Simulation summary

a 4-layer stack of WSe2 in AbA CaC AbA BcB stacking, sites lettered from the bottom, anions in capitals; optB86b-vdW (remark: not checked against measurements); absolute VBM position (referenced to the vacuum above): -5.128 eV; E_CBM − E_vac (top side): -4.006 eV
a 4-layer stack of MoSe2 in AbA CaC AbA BcB stacking, sites lettered from the bottom, anions in capitals; HSE06 on r2SCAN+rVV10 geometries (remark: not checked against measurements); VBM at Γ relative to the vacuum level above: -5.500 eV; layer 1 character of the valence-band maximum (bottom layer = 1): 7 %; layer 2 character of the valence-band maximum (bottom layer = 1): 31 %; layer 3 character of the valence-band maximum (bottom layer = 1): 46 %; layer 4 character of the valence-band maximum (bottom layer = 1): 16 %; conduction band minimum at 0.56 of the way along Γ–K relative to the top vacuum level: -3.952 eV
Janus H-MoSTe monolayer (Te-Mo-S, S facing up) on a single WSe2 layer in AbA CaC registry, sites lettered from the bottom, anions in capitals, strained to a common lattice; rev-vdW-DF2 (remark: not checked against measurements); absolute VBM position (referenced to the vacuum above): -6.157 eV; E_CBM − E_vac (top side): -5.171 eV
4-layer stack of GaSe in AbbA BccB CaaC AbbA stacking, sites lettered from the bottom, anions in capitals; DFT-LDA (remark: not checked against measurements); absolute VBM position (referenced to the vacuum above): -5.367 eV; E_CBM − E_vac (top side): -4.180 eV
3-layer stack of H-MoTe2 in AbA BcB CbC stacking, sites lettered from the bottom, anions in capitals; DFT-LDA (remark: not checked against measurements); absolute VBM position (referenced to the vacuum above): -5.002 eV; E_CBM − E_vac (top side): -4.197 eV
WS2 (4 ML, layer sequence AbA BcB CbC BcB), sites lettered from the bottom, anions in capitals; optB86b-vdW (remark: not checked against measurements); absolute VBM position (referenced to the vacuum above): -5.366 eV; E_CBM − E_vac (top side): -4.224 eV
5L MoS2 (AbA BcB AbA CaC AcA), sites lettered from the bottom, anions in capitals; DFT-LDA (remark: not checked against measurements); absolute VBM position (referenced to the vacuum above): -5.312 eV; E_CBM − E_vac (top side): -4.559 eV
5-layer stack of BN in Ab Ca Ac Ca Ac stacking, sites lettered from the bottom, anions in capitals; rev-vdW-DF2 (remark: not checked against measurements); absolute VBM position (referenced to the vacuum above): -6.032 eV; E_CBM − E_vac (top side): -1.799 eV
stack of MoSe2, MoSe2 and WSe2 (bottom to top) in AbA BcB AbA stacking, sites lettered from the bottom, anions in capitals, strained to a common lattice; HSE06 on r2SCAN+rVV10 geometries (remark: not checked against measurements); VBM at Γ relative to the vacuum level above: -5.385 eV; layer 1 character of the valence-band maximum (bottom layer = 1): 13 %; layer 2 character of the valence-band maximum (bottom layer = 1): 55 %; layer 3 character of the valence-band maximum (bottom layer = 1): 32 %; conduction band edge at K with respect to the vacuum level above the slab: -3.779 eV; share of the CBM partial charge density in layer 1 from the bottom: 100 %
parallel bilayer of PtS2 on H-MoTe2 in AbA CaB stacking, sites lettered from the bottom, anions in capitals, strained to a common lattice; rev-vdW-DF2 (remark: not checked against measurements); absolute VBM position (referenced to the vacuum above): -5.378 eV; E_CBM − E_vac (top side): -4.818 eV
bilayer van der Waals heterostructure of HfS2 on H-MoTe2 in the antiparallel AbA BaC configuration, sites lettered from the bottom, anions in capitals, strained to a common lattice; r2SCAN+rVV10 (remark: not checked against measurements; rough, as the gap is nearly or fully closed); vacuum-aligned VBM at K (upper-side vacuum): -5.239 eV; layer 1 character of the valence-band maximum (bottom layer = 1): 100 %; layer 2 character of the valence-band maximum (bottom layer = 1): 0.00 %; EC(M) − E_vac,top: -5.189 eV; share of the CBM partial charge density in layer 1 from the bottom: 2 %; share of the CBM partial charge density in layer 2 from the bottom: 98 %
a 6-layer stack of InSe in AbbA BccB AbbA BccB AbbA BccB stacking, sites lettered from the bottom, anions in capitals; rev-vdW-DF2 with spin-orbit coupling (remark: not checked against measurements); VB maximum position w.r.t. the vacuum above the slab (at 0.12 of the Γ→K segment): -5.533 eV; layer 1 character of the valence-band maximum (bottom layer = 1): 8 %; layer 2 character of the valence-band maximum (bottom layer = 1): 17 %; layer 3 character of the valence-band maximum (bottom layer = 1): 25 %; layer 4 character of the valence-band maximum (bottom layer = 1): 24 %; layer 5 character of the valence-band maximum (bottom layer = 1): 18 %
parallel bilayer of MgCl2 on H-MoTe2 in AbA CaB stacking, sites lettered from the bottom, anions in capitals, strained to a common lattice; rev-vdW-DF2 with spin-orbit coupling (remark: not checked against measurements); vacuum-aligned VBM at K (upper-side vacuum): -4.818 eV; layer 1 character of the valence-band maximum (bottom layer = 1): 100 %; layer 2 character of the valence-band maximum (bottom layer = 1): 0.00 %; conduction band edge at K with respect to the vacuum level above the slab: -3.891 eV; share of the CBM partial charge density in layer 1 from the bottom: 100 %; share of the CBM partial charge density in layer 2 from the bottom: 0.00 %
bilayer van der Waals heterostructure of SnS2 on GaS in the antiparallel AbbA BaC configuration, sites lettered from the bottom, anions in capitals, strained to a common lattice; rev-vdW-DF2 (remark: not checked against measurements); absolute VBM position (referenced to the vacuum above): -6.348 eV; E_CBM − E_vac (top side): -5.433 eV
bilayer of α-In2Se3 (fourfold side down) on α-In2Se3 (fourfold side up) in AcBbA BaAcB stacking, sites lettered from the bottom, anions in capitals; HSE06 on r2SCAN+rVV10 geometries (remark: not checked against measurements); VB maximum at 0.30 of the Γ-to-M segment (upper vacuum level set to zero): -6.954 eV; layer 1 character of the valence-band maximum (bottom layer = 1): 50 %; layer 2 character of the valence-band maximum (bottom layer = 1): 50 %; CBM energy at the Γ point referenced to the top-surface vacuum level: -5.666 eV; share of the CBM partial charge density in layer 1 from the bottom: 50 %; share of the CBM partial charge density in layer 2 from the bottom: 50 %
single-layer GeS with the SnS-type structure, at -4% biaxial strain, relaxed from a polar start; DFT-LDA (remark: not checked against measurements); absolute VBM position (referenced to the vacuum above): -3.963 eV; E_CBM − E_vac (top side): -3.460 eV
single-layer NbOCl2 with the NbOI2-type structure, at +2% strain along the halogen-bridged axis with the other axis held, relaxed from a polar start; r2SCAN+rVV10 (remark: not checked against measurements); valence band maximum relative to the vacuum above (at X): -6.232 eV; conduction band edge at Y with respect to the vacuum level above the slab: -5.208 eV
α-In2Se3-type Ga2Se3 monolayer, relaxed from a polar start, fourfold metal below and sixfold above; HSE06 on r2SCAN+rVV10 geometries (remark: not checked against measurements); VB maximum at 0.32 of the Γ-to-M segment (upper vacuum level set to zero): -6.625 eV; CBM energy at the Γ point referenced to the top-surface vacuum level: -4.763 eV
AbC AcB-stacked antiparallel bilayer HfSe2, at +4% biaxial strain, sites lettered from the bottom, anions in capitals; HSE06 on r2SCAN+rVV10 geometries (remark: not checked against measurements); VBM at Γ relative to the vacuum level above: -6.430 eV; layer 1 character of the valence-band maximum (bottom layer = 1): 61 %; layer 2 character of the valence-band maximum (bottom layer = 1): 39 %; EC(M) − E_vac,top: -4.716 eV; share of the CBM partial charge density in layer 1 from the bottom: 38 %; share of the CBM partial charge density in layer 2 from the bottom: 62 %
monolayer WS2 sandwiched between two MoS2 monolayers in the AbA CaC AbA configuration, sites lettered from the bottom, anions in capitals, strained to a common lattice; rev-vdW-DF2 with spin-orbit coupling (remark: not checked against measurements); VBM at Γ relative to the vacuum level above: -5.539 eV; layer 1 character of the valence-band maximum (bottom layer = 1): 19 %; layer 2 character of the valence-band maximum (bottom layer = 1): 62 %; layer 3 character of the valence-band maximum (bottom layer = 1): 19 %; conduction band minimum at 0.53 of the way along Γ–K relative to the top vacuum level: -4.499 eV; share of the CBM partial charge density in layer 1 from the bottom: 29 %
α-In2Se3-type Ga2S3 monolayer, at -1% biaxial strain, relaxed from a polar start, fourfold metal below and sixfold above; GGA-PBEsol (remark: not checked against measurements); absolute VBM position (referenced to the vacuum above): -6.712 eV; E_CBM − E_vac (top side): -4.993 eV
a bilayer of WSSe (S-W-Se from the bottom) on MoSe2 in AbA CaC stacking, sites lettered from the bottom, anions in capitals, strained to a common lattice; DFT-LDA (remark: not checked against measurements); absolute VBM position (referenced to the vacuum above): -4.675 eV; E_CBM − E_vac (top side): -3.621 eV
SnS-type phase of monolayer SnS, at -2% strain along the zigzag axis with the other axis held, relaxed from a polar start; HSE06 on r2SCAN+rVV10 geometries (remark: not checked against measurements); valence band maximum relative to the vacuum above (at 0.75 of the way from Γ to X): -5.033 eV; conduction band minimum at 0.81 of the way along Γ–Y relative to the top vacuum level: -2.974 eV
a bilayer of WSSe (S-W-Se from the bottom) on WSSe (Se-W-S from the bottom) in AbA BaB stacking, sites lettered from the bottom, anions in capitals; DFT-LDA (remark: not checked against measurements); absolute VBM position (referenced to the vacuum above): -4.726 eV; E_CBM − E_vac (top side): -3.706 eV
parallel bilayer of Bi2Se3 on InSe in AbbA CaBcA stacking, sites lettered from the bottom, anions in capitals, strained to a common lattice; optB86b-vdW (remark: not checked against measurements); absolute VBM position (referenced to the vacuum above): -5.731 eV; E_CBM − E_vac (top side): -5.020 eV